formula & symmetry & case & method & remark & result \\
\hline
monoclinic HfO$_2$ & - & H interstitial complexed with a H interstitial, net magnetization 1 μB (q = +1), 0 μB (q = 0), metastable geometry for q = +1 & DD-r2SCAN & one charge is never the lowest (negative U); such values missed their lab check & vertical emission energy for radiative electron capture at charge state +1 0.07 eV \\
quartz (SiO$_2$) & P3$_2$21 & As at the O position, net magnetization 1 μB (q = +2), 0 μB (q = +1), metastable geometry for q = +2 & r²SCAN & the spin is unsure; a lower state was found; such energies were too low in their lab check & vertical emission energy for radiative electron capture at charge state +2 4.83 eV; E$_{abs}$ for hole photoemission to the valence band from q = +2 (vertical) 1.78 eV \\
ordered Hf$_{0.5}$Zr$_{0.5}$O$_2$ & Pc & Co at the Hf position, net magnetization 2 μB (q = +1), 3 μB (q = 0), metastable geometry for q = 0 & DD-r2SCAN & the same atoms are lower as another defect; such values missed their lab check & vertical emission energy for radiative electron capture at charge state +1 3.97 eV; Franck-Condon photoionization energy for electron release from charge 0 6.32 eV \\
4H-SiC & - & Se at the C position, C_h site, net magnetic moment 1 μB when the charge is +1 and 0 μB when it is 0 & HSE06 & such energies were too low in their lab check & vertical emission energy for radiative electron capture at charge state +1 0.07 eV; Franck-Condon photoionization energy for electron release from charge 0 0.93 eV; vertical luminescence energy for valence-band hole capture, initial defect charge 0 2.21 eV; E$_{abs}$ for hole photoemission to the valence band from q = +1 (vertical) 3.08 eV \\
alpha-Al2O3 & R-3c & P on Al's site, net spin 1 μB at charge -1 and 0 μB at charge -2 & DD-r2SCAN & such values missed their lab check & vertical emission energy for radiative electron capture at charge state -1 1.00 eV; Franck-Condon photoionization energy for electron release from charge -2 4.94 eV; vertical luminescence energy for valence-band hole capture, initial defect charge -2 5.21 eV; E$_{abs}$ for hole photoemission to the valence band from q = -1 (vertical) 9.15 eV \\
monoclinic ZrO$_2$ & P2$_1$/c & Li at the Zr position, N↑ − N↓ equivalent to 1 μB at q = 0 and 0 μB at q = -1 & HISS & such values missed their lab check & vertical emission energy for radiative electron capture at charge state 0 2.32 eV; Franck-Condon photoionization energy for electron release from charge -1 5.75 eV \\
β-Si$_3$N$_4$ & P6$_3$/m & Pt interstitial, N↑ − N↓ equivalent to 1 μB at q = +1 and 0 μB at q = 0 & DD-r2SCAN & such values missed their lab check & vertical emission energy for radiative electron capture at charge state +1 3.02 eV; Franck-Condon photoionization energy for electron release from charge 0 5.58 eV; vertical luminescence energy for valence-band hole capture, initial defect charge 0 1.37 eV; E$_{abs}$ for hole photoemission to the valence band from q = +1 (vertical) 3.93 eV \\
diamond cubic Si & Fd-3m & As at a substitutional site complexed with a C interstitial, N↑ − N↓ equivalent to 1 μB at q = 0 and 0 μB at q = -1 & HISS & it has rearranged away from the named sites; such values missed their lab check & vertical emission energy for radiative electron capture at charge state 0 0.21 eV; Franck-Condon photoionization energy for electron release from charge -1 0.45 eV; vertical luminescence energy for valence-band hole capture, initial defect charge -1 0.97 eV; E$_{abs}$ for hole photoemission to the valence band from q = 0 (vertical) 1.21 eV \\
cubic In$_2$O$_3$ & - & P at the O position, N↑ − N↓ equivalent to 1 μB at q = +4 and 0 μB at q = +3 & r²SCAN & it has rearranged away from the named sites; one charge is never the lowest (negative U); such energies were too low in their lab check & vertical emission energy for radiative electron capture at charge state +4 0.33 eV \\
hexagonal La$_2$O$_3$ & P-3m1 & La monovacancy, N↑ − N↓ equivalent to 1 μB at q = -2 and 0 μB at q = -3 & r²SCAN & one charge is never the lowest (negative U); such energies were too low in their lab check & vertical emission energy for radiative electron capture at charge state -2 2.65 eV \\
beta-Ga$_2$O$_3$ & - & C at the O position, 3-fold Ga-coordinated O site, mean distance 1.91 Å, total magnetic moment 1 μB for q = +3 and 0 μB for q = +2, metastable configuration for q = +2 & HISS & it has rearranged away from the named sites; one charge is never the lowest (negative U); the host also self-traps holes; such values missed their lab check & vertical luminescence energy for valence-band hole capture, initial defect charge +2 1.49 eV; E$_{abs}$ for hole photoemission to the valence band from q = +3 (vertical) 5.16 eV \\
wurtzite GaN & P63mc & Re on Ga's site, net spin 1 μB at charge +1 and 0 μB at charge 0 & HISS & such values missed their lab check & vertical emission energy for radiative electron capture at charge state +1 0.30 eV; Franck-Condon photoionization energy for electron release from charge 0 1.44 eV; vertical luminescence energy for valence-band hole capture, initial defect charge 0 2.62 eV; E$_{abs}$ for hole photoemission to the valence band from q = +1 (vertical) 3.76 eV \\
sinoite (Si$_2$N$_2$O) & - & N monovacancy, N↑ − N↓ equivalent to 0 μB at q = +1 and 1 μB at q = 0 & r²SCAN & the same atoms are lower as another defect; such energies were too low in their lab check & vertical emission energy for radiative electron capture at charge state +1 1.86 eV; Franck-Condon photoionization energy for electron release from charge 0 4.56 eV; vertical luminescence energy for valence-band hole capture, initial defect charge 0 1.06 eV; E$_{abs}$ for hole photoemission to the valence band from q = +1 (vertical) 3.77 eV \\
wurtzite AlN & P63mc & Cd on Al's site, net spin 2 μB at charge +1 and 1 μB at charge 0 & DD-r2SCAN & such values missed their lab check & vertical emission energy for radiative electron capture at charge state +1 5.21 eV; Franck-Condon photoionization energy for electron release from charge 0 6.37 eV; vertical luminescence energy for valence-band hole capture, initial defect charge 0 0.27 eV; E$_{abs}$ for hole photoemission to the valence band from q = +1 (vertical) 1.44 eV \\
zinc-blende SiGe & F-43m & Mn on Si's site, an ordered alloy, net spin 4 μB at charge -1 and 5 μB at charge -2 & HISS & such values missed their lab check & vertical emission energy for radiative electron capture at charge state -1 0.42 eV; Franck-Condon photoionization energy for electron release from charge -2 0.67 eV; vertical luminescence energy for valence-band hole capture, initial defect charge -2 0.68 eV; E$_{abs}$ for hole photoemission to the valence band from q = -1 (vertical) 0.93 eV \\